First-principles data

| compound | symmetry | case | functional | remark | result |
|---|---|---|---|---|---|
| trigonal Rh2Al3 | P-3m1 | - | GGA-PBEsol | - | volume 15.2 Å³ per atom |
| hexagonal Mg2Cu3Ga | P6_3/mmc | - | GGA-PBEsol | doubtful | density of states within about 0.4 eV of the Fermi level 0.256 states/eV per atom |
| MgPb3Sn2Te6 | P-1 | neutral Te vacancy (next to 2 Mg, 3 Pb and 1 Sn), 36-atom cell, from the pure elements | GGA-PBEsol | - | formation energy 2.11 eV |
| orthorhombic MoCo3 | Pmmn | (001) slab, 8.8 Å thick film | r²SCAN | doubtful | surface energy 2.84 J/m² |